Computed values

Task: estimate the HISS + transition-state theory with a kT/h prefactor result for an unsaturated Si bond (backing atoms Ge, Ge, O) in the vicinity of the boundary between HfO2/SiO2 and Si0.75Ge0.25(001) constrained to the Si in-plane lattice parameter (0.4 Å into the Si0.75Ge0.25 from interface 4, the lower (001) face of Si0.75Ge0.25 against SiO2, total charge 0, reaction: Si-F + H2O → Si-OH + HF) (remark: one path at one site in one model; the molecule starts bonded to another atom; not checked against measurements).
Answer: log10 of the forward rate constant (s⁻¹) from the ZPE-corrected barrier at 125 °C -18.6 and log10 of the forward rate constant (s⁻¹) from the ZPE-corrected barrier at 400 °C -5.5

Task: estimate the HSE06 + transition-state theory with a kT/h prefactor result for three-coordinated Si defect (2 × Si, 1 × O neighbors) near the interface of Si(001) with SiO2 (1.2 Å into the Si from interface 1, total charge 0, reaction: Si-H → bare Si + H in a nearby bond) (remark: one path at one site in one model; this method missed its lab check).
Answer: log10 of the forward rate constant (s⁻¹) from the ZPE-corrected barrier at 125 °C -23.3, log10 of the forward rate constant (s⁻¹) from the ZPE-corrected barrier at 400 °C -8.3, log10 kr (s⁻¹, ZPE-corrected, T = 125 °C) 7.1 and log10 kr (s⁻¹, ZPE-corrected, T = 400 °C) 9.7

Task: estimate the r2SCAN + transition-state theory with a kT/h prefactor result for a Si dangling bond with back-bonds to two Si and one O near the interface between SiO2 and Si0.75Ge0.25(001) pseudomorphic to Si (0.7 Å into the Si0.75Ge0.25 from interface 2, total charge +1, reaction: Si-H + H in a bond of the channel → bare Si + H2) (remark: one path at one site in one model; the H2 is bound to the site; the same calculation in HSE06 missed its lab check).
Answer: log10 of the forward rate constant (s⁻¹) from the ZPE-corrected barrier at 125 °C 2.1, log10 of the forward rate constant (s⁻¹) from the ZPE-corrected barrier at 400 °C 6.8, log10 kr (s⁻¹, ZPE-corrected, T = 125 °C) 7.4 and log10 kr (s⁻¹, ZPE-corrected, T = 400 °C) 9.9

Task: estimate the r2SCAN + transition-state theory with a kT/h prefactor result for Si dangling bond (two Si and one O back bonds) near the interface of HfO2 on Si(001) with a SiO2 interlayer (0.5 Å into the Si from interface 4, the lower (001) face of Si against SiO2, total charge +1, reaction: Si-H + H in a bond of the channel → bare Si + H2) (remark: one path at one site in one model; the same calculation in HSE06 missed its lab check).
Answer: log10 of the forward rate constant (s⁻¹) from the ZPE-corrected barrier at 125 °C -1.1, log10 of the forward rate constant (s⁻¹) from the ZPE-corrected barrier at 400 °C 4.8, log10 kr (s⁻¹, ZPE-corrected, T = 125 °C) 2.4 and log10 kr (s⁻¹, ZPE-corrected, T = 400 °C) 6.9

Q: What does r2SCAN + transition-state theory with a kT/h prefactor give for an O vacancy near the interface of amorphous HfO2 on amorphous In2O3 (6.5 Å into the amorphous In2O3 from interface 2, total charge 0, reaction: the O vacancy + H2 → 2 H on its cations) (remark: one path at one site in one model; not checked against measurements)?
A: The log10 of the forward rate constant (s⁻¹) from the ZPE-corrected barrier at 125 °C is 8.7, the log10 of the forward rate constant (s⁻¹) from the ZPE-corrected barrier at 400 °C is 10.7, the log10 kr (s⁻¹, ZPE-corrected, T = 125 °C) is 4.4 and the log10 kr (s⁻¹, ZPE-corrected, T = 400 °C) is 8.1.

Q: What does r2SCAN + transition-state theory with a kT/h prefactor give for a C dangling bond (backed by three Si) near the interface of SiO2 on the polar faces of 4H-SiC (0.8 Å into the 4H-SiC from interface 2, the C face, (000-1), of 4H-SiC against SiO2, total charge 0, reaction: C-H → bare C + H in a nearby bond) (remark: one path at one site in one model; the same calculation in HSE06 missed its lab check)?
A: The log10 of the forward rate constant (s⁻¹) from the ZPE-corrected barrier at 125 °C is -29.8, the log10 of the forward rate constant (s⁻¹) from the ZPE-corrected barrier at 400 °C is -12.1, the log10 kr (s⁻¹, ZPE-corrected, T = 125 °C) is 10.8 and the log10 kr (s⁻¹, ZPE-corrected, T = 400 °C) is 11.9.

Q: What does HSE06 + transition-state theory with a kT/h prefactor give for a single O vacancy near where Al2O3 meets the As-terminated (001) face of In0.5Ga0.5As (1.8 Å into the amorphous Al2O3 from interface 1, the upper As-terminated (001) face of In0.5Ga0.5As against Al2O3, total charge +1, reaction: H in the O vacancy → the vacancy + H on a nearby anion) (remark: one path at one site in one model; an end point may not be fully relaxed; may include a change elsewhere in the stack; more than one step, with one saddle converged; not checked against measurements)?
A: The log10 of the forward rate constant (s⁻¹) from the ZPE-corrected barrier at 125 °C is -1.8 and the log10 of the forward rate constant (s⁻¹) from the ZPE-corrected barrier at 400 °C is 4.4.

Task: estimate the RPBE + transition-state theory with a kT/h prefactor result for a regular Si-Ge bond near the interface of SiO2 on Ge(001) (0.2 Å into the amorphous SiO2 from interface 2, total charge 0, reaction: Si-Ge + H2 → Si-H + H-Ge) (remark: one path at one site in one model; the reactants have a lower arrangement; not checked against measurements).
Answer: log10 of the forward rate constant (s⁻¹) from the ZPE-corrected barrier at 125 °C -13.1 and log10 of the forward rate constant (s⁻¹) from the ZPE-corrected barrier at 400 °C -2.2

Task: estimate the HSE06 + transition-state theory with a kT/h prefactor result for a regular O atom near the interface of amorphous Al2O3 on β-Ga2O3(-201) (2.6 Å into the amorphous Al2O3 from interface 2, total charge +1, reaction: O-H → H on another O, sought towards the channel's middle) (remark: one path at one site in one model; not checked against measurements).
Answer: log10 of the forward rate constant (s⁻¹) from the ZPE-corrected barrier at 125 °C 10.8 and log10 of the forward rate constant (s⁻¹) from the ZPE-corrected barrier at 400 °C 11.9

Q: What does HISS + transition-state theory with a kT/h prefactor give for oxygen vacancy near the a-HfO2/a-Al2O3 interface (1.9 Å into the amorphous Al2O3 from interface 1, total charge +2, reaction: H in the O vacancy + H on a nearby anion → the vacancy + H2) (remark: one path at one site in one model; not checked against measurements)?
A: The log10 of the forward rate constant (s⁻¹) from the ZPE-corrected barrier at 125 °C is 6.8, the log10 of the forward rate constant (s⁻¹) from the ZPE-corrected barrier at 400 °C is 9.5, the log10 kr (s⁻¹, ZPE-corrected, T = 125 °C) is 10.9 and the log10 kr (s⁻¹, ZPE-corrected, T = 400 °C) is 12.0.

Task: estimate the r2SCAN+rVV10 + transition-state theory with a kT/h prefactor result for V_O near the Si4O5N2/Si(001) interface (4.7 Å into the amorphous Si4O5N2 from interface 1, total charge 0, reaction: among the atoms of Si-Si + H2O, a step that breaks O-H and forms Si-H) (remark: one path at one site in one model; a more direct path may be much lower; may include a change elsewhere in the stack; not checked against measurements).
Answer: log10 of the forward rate constant (s⁻¹) from the ZPE-corrected barrier at 125 °C 10.9, log10 of the forward rate constant (s⁻¹) from the ZPE-corrected barrier at 400 °C 12.0, log10 kr (s⁻¹, ZPE-corrected, T = 125 °C) -31.6 and log10 kr (s⁻¹, ZPE-corrected, T = 400 °C) -13.2

Q: What does RPBE + transition-state theory with a kT/h prefactor give for oxygen vacancy near the a-SiO2/a-InGaZnO4 interface (1.3 Å into the amorphous InGaZnO4 from interface 1, total charge 0, reaction: the O vacancy + H2 → 2 H on its cations) (remark: one path at one site in one model; not checked against measurements)?
A: The log10 of the forward rate constant (s⁻¹) from the ZPE-corrected barrier at 125 °C is 5.9, the log10 of the forward rate constant (s⁻¹) from the ZPE-corrected barrier at 400 °C is 9.0, the log10 kr (s⁻¹, ZPE-corrected, T = 125 °C) is 6.9 and the log10 kr (s⁻¹, ZPE-corrected, T = 400 °C) is 9.6.

Task: estimate the HISS + transition-state theory with a kT/h prefactor result for non-defect O atom near the interface of a-InGa3Zn2O8 with an a-Al2O3 overlayer (0.7 Å into the amorphous Al2O3 from interface 1, total charge +1, reaction: O-H → H on another O, sought towards the channel's middle) (remark: one path at one site in one model; the reactants have a lower arrangement; not checked against measurements).
Answer: log10 of the forward rate constant (s⁻¹) from the ZPE-corrected barrier at 125 °C 8.7 and log10 of the forward rate constant (s⁻¹) from the ZPE-corrected barrier at 400 °C 10.7

Q: What does HSE06 + transition-state theory with a kT/h prefactor give for an N DB with two Si back bonds and one Al back bond near the Si3N4/Al0.25Ga0.75N interfaces on the polar faces (1.2 Å into the amorphous Si3N4 from interface 1, the metal face, (0001), of Al0.25Ga0.75N against Si3N4, total charge +1, reaction: N-H + H on an anion → bare N + H2) (remark: one path at one site in one model; an end point may not be fully relaxed; more than one step, with one saddle converged; a lower spin state wasn't relaxed; not checked against measurements)?
A: The log10 of the forward rate constant (s⁻¹) from the ZPE-corrected barrier at 125 °C is -47.2 and the log10 of the forward rate constant (s⁻¹) from the ZPE-corrected barrier at 400 °C is -22.4.

Task: estimate the HISS + transition-state theory with a kT/h prefactor result for oxygen vacancy near the a-ZrO2/a-Al2O3 interface (1.8 Å into the amorphous ZrO2 from interface 1, total charge +1, reaction: H in the O vacancy → the vacancy + H on a nearby anion) (remark: one path at one site in one model; an end point may not be fully relaxed; the path dips below its start; not checked against measurements).
Answer: log10 of the forward rate constant (s⁻¹) from the ZPE-corrected barrier at 125 °C -29.8 and log10 of the forward rate constant (s⁻¹) from the ZPE-corrected barrier at 400 °C -12.1

Task: estimate the r2SCAN+rVV10 + transition-state theory with a kT/h prefactor result for a germanium dangling bond with two Si back-bonds and one Ge back-bond near the SiO2/Si0.25Ge0.75(001) interface, Si0.25Ge0.75 relaxed (1.4 Å into the Si0.25Ge0.75 from interface 1, total charge 0, reaction: Ge• + H2O → Ge-OH + H) (remark: one path at one site in one model; the released atom ends up bonded, not free; not checked against measurements).
Answer: log10 of the forward rate constant (s⁻¹) from the ZPE-corrected barrier at 125 °C -2.8, log10 of the forward rate constant (s⁻¹) from the ZPE-corrected barrier at 400 °C 3.9, log10 kr (s⁻¹, ZPE-corrected, T = 125 °C) 2.1 and log10 kr (s⁻¹, ZPE-corrected, T = 400 °C) 6.8

Task: estimate the r2SCAN + transition-state theory with a kT/h prefactor result for non-defect O atom near the interface of a-InGaZnO4 with an a-Al2O3 overlayer (6.4 Å into the amorphous InGaZnO4 from interface 1, total charge +1, reaction: among the atoms of O-H, a step that breaks In-O, Zn-O and O-H and forms Zn-O and O-H) (remark: one path at one site in one model; a more direct path may be much lower; not checked against measurements).
Answer: log10 of the forward rate constant (s⁻¹) from the ZPE-corrected barrier at 125 °C 4.5, log10 of the forward rate constant (s⁻¹) from the ZPE-corrected barrier at 400 °C 8.2, log10 kr (s⁻¹, ZPE-corrected, T = 125 °C) 8.7 and log10 kr (s⁻¹, ZPE-corrected, T = 400 °C) 10.6

Task: estimate the r2SCAN + transition-state theory with a kT/h prefactor result for V_O near the GeO2/Ge(001) interface (0.6 Å into the amorphous GeO2 from interface 1, total charge +1, reaction: among the atoms of Ge-H-Ge, a step that breaks Ge-H and forms Ge-Ge and O-H) (remark: one path at one site in one model; a more direct path may be much lower; may include a change elsewhere in the stack; more than one step, with one saddle converged; not checked against measurements).
Answer: log10 of the forward rate constant (s⁻¹) from the ZPE-corrected barrier at 125 °C -2.4 and log10 of the forward rate constant (s⁻¹) from the ZPE-corrected barrier at 400 °C 4.1

Q: What does r2SCAN + transition-state theory with a kT/h prefactor give for oxygen vacancy near the a-HfO2/a-SiO2 interface (2.7 Å into the amorphous HfO2 from interface 1, total charge +2, reaction: H in the O vacancy + H on a nearby anion → the vacancy + H2) (remark: one path at one site in one model; not checked against measurements)?
A: The log10 of the forward rate constant (s⁻¹) from the ZPE-corrected barrier at 125 °C is 0.3, the log10 of the forward rate constant (s⁻¹) from the ZPE-corrected barrier at 400 °C is 5.7, the log10 kr (s⁻¹, ZPE-corrected, T = 125 °C) is 11.0 and the log10 kr (s⁻¹, ZPE-corrected, T = 400 °C) is 12.0.

Task: estimate the r2SCAN + transition-state theory with a kT/h prefactor result for a three-Ga-backed N dangling-bond trap near Si3N4 on polar-face GaN (0.8 Å into the GaN from interface 2, the N face, (000-1), of GaN against Si3N4, total charge 0, reaction: N-H → bare N + H on a nearby anion) (remark: one path at one site in one model; not checked against measurements).
Answer: log10 of the forward rate constant (s⁻¹) from the ZPE-corrected barrier at 125 °C 5.6, log10 of the forward rate constant (s⁻¹) from the ZPE-corrected barrier at 400 °C 8.8, log10 kr (s⁻¹, ZPE-corrected, T = 125 °C) 6.9 and log10 kr (s⁻¹, ZPE-corrected, T = 400 °C) 9.6

Task: estimate the HISS + transition-state theory with a kT/h prefactor result for a regular Si-O bond near the interface of Al2O3 on Si(001) (0.0 Å into the Si from interface 1, the upper (001) face of Si against Al2O3, total charge 0, reaction: Si-O + H2 → Si-H + H-O) (remark: one path at one site in one model; not checked against measurements).
Answer: log10 of the forward rate constant (s⁻¹) from the ZPE-corrected barrier at 125 °C -19.7, log10 of the forward rate constant (s⁻¹) from the ZPE-corrected barrier at 400 °C -6.1, log10 kr (s⁻¹, ZPE-corrected, T = 125 °C) 5.1 and log10 kr (s⁻¹, ZPE-corrected, T = 400 °C) 8.5

Q: What does r2SCAN + transition-state theory with a kT/h prefactor give for a Si dangling bond (backed by three Si) near the interface of Si2N2O on Si(001) (1.0 Å into the Si from interface 2, total charge +1, reaction: Si-H + H in a bond of the channel → bare Si + H2) (remark: one path at one site in one model; the H2 is bound to the site; the reactants have a lower arrangement; the same calculation in HSE06 missed its lab check)?
A: The log10 of the forward rate constant (s⁻¹) from the ZPE-corrected barrier at 125 °C is 4.1 and the log10 of the forward rate constant (s⁻¹) from the ZPE-corrected barrier at 400 °C is 8.0.

Q: What does r2SCAN + transition-state theory with a kT/h prefactor give for non-defect O atom near the interface of a-InGaZn4O7 with an a-HfO2 overlayer (1.8 Å into the amorphous InGaZn4O7 from interface 1, total charge +1, reaction: O-H → H on another O, sought towards the channel's middle) (remark: one path at one site in one model; not checked against measurements)?
A: The log10 of the forward rate constant (s⁻¹) from the ZPE-corrected barrier at 125 °C is 10.8 and the log10 of the forward rate constant (s⁻¹) from the ZPE-corrected barrier at 400 °C is 11.9.

Q: What does RPBE + transition-state theory with a kT/h prefactor give for ordinary Ga–O bond in the vicinity of the interface of amorphous HfO2 on amorphous InGa3Zn2O8 (2.2 Å into the amorphous InGa3Zn2O8 from interface 1, total charge 0, reaction: Ga-O + NH3 → Ga-NH2 + H-O) (remark: one path at one site in one model; more than one step, with one saddle converged; no saddle lies above both ends; not checked against measurements)?
A: The log10 of the forward rate constant (s⁻¹) from the ZPE-corrected barrier at 125 °C is 1.7 and the log10 of the forward rate constant (s⁻¹) from the ZPE-corrected barrier at 400 °C is 6.5.

Q: What does r2SCAN+rVV10 + transition-state theory with a kT/h prefactor give for ordinary Hf–O bond in the vicinity of the interface of amorphous HfO2 on amorphous In3GaZn2O8 (1.7 Å into the amorphous HfO2 from interface 1, total charge 0, reaction: among the atoms of Hf-O + H2, a step that breaks Zn-O and H-H and forms In-H, Zn-O and O-H) (remark: one path at one site in one model; a more direct path may be much lower; not checked against measurements)?
A: The log10 of the forward rate constant (s⁻¹) from the ZPE-corrected barrier at 125 °C is 8.7, the log10 of the forward rate constant (s⁻¹) from the ZPE-corrected barrier at 400 °C is 10.6, the log10 kr (s⁻¹, ZPE-corrected, T = 125 °C) is 8.2 and the log10 kr (s⁻¹, ZPE-corrected, T = 400 °C) is 10.4.

Task: estimate the HSE06 + transition-state theory with a kT/h prefactor result for non-defect O atom near the interface of a-InGaZnO4 with an a-HfO2 overlayer (5.6 Å into the amorphous HfO2 from interface 2, total charge +1, reaction: among the atoms of O-H, a step that breaks O-H and forms Zn-O, Hf-O, Hf-H and O-H) (remark: one path at one site in one model; a more direct path may be much lower; not checked against measurements).
Answer: log10 of the forward rate constant (s⁻¹) from the ZPE-corrected barrier at 125 °C 0.0, log10 of the forward rate constant (s⁻¹) from the ZPE-corrected barrier at 400 °C 5.5, log10 kr (s⁻¹, ZPE-corrected, T = 125 °C) -5.4 and log10 kr (s⁻¹, ZPE-corrected, T = 400 °C) 2.3

Task: estimate the HSE06 + transition-state theory with a kT/h prefactor result for an O vacancy near the interface of amorphous ZrO2 on amorphous SiO2 (2.0 Å into the amorphous ZrO2 from interface 1, total charge +1, reaction: H in the O vacancy → the vacancy + H on a nearby anion) (remark: one path at one site in one model; not checked against measurements).
Answer: log10 of the forward rate constant (s⁻¹) from the ZPE-corrected barrier at 125 °C -21.4 and log10 of the forward rate constant (s⁻¹) from the ZPE-corrected barrier at 400 °C -7.1

Task: estimate the HISS + transition-state theory with a kT/h prefactor result for a regular O atom near the interface of amorphous SiO2 on β-Ga2O3(-201) (5.8 Å into the amorphous SiO2 from interface 2, total charge +1, reaction: among the atoms of O-H, a step that breaks O-H and forms O-H) (remark: one path at one site in one model; a more direct path may be much lower; not checked against measurements).
Answer: log10 of the forward rate constant (s⁻¹) from the ZPE-corrected barrier at 125 °C -7.3, log10 of the forward rate constant (s⁻¹) from the ZPE-corrected barrier at 400 °C 1.2, log10 kr (s⁻¹, ZPE-corrected, T = 125 °C) -3.3 and log10 kr (s⁻¹, ZPE-corrected, T = 400 °C) 3.5

Task: estimate the r2SCAN + transition-state theory with a kT/h prefactor result for three-coordinated Si defect (2 × Si, 1 × O neighbors) near the interface of Si(001) with HfO2 (0.4 Å into the Si from interface 1, the upper (001) face of Si against HfO2, total charge 0, reaction: Si• + H2 → Si-H + H) (remark: one path at one site in one model; the released atom ends up bonded, not free; the same calculation in HSE06 missed its lab check).
Answer: log10 of the forward rate constant (s⁻¹) from the ZPE-corrected barrier at 125 °C 5.5 and log10 of the forward rate constant (s⁻¹) from the ZPE-corrected barrier at 400 °C 8.8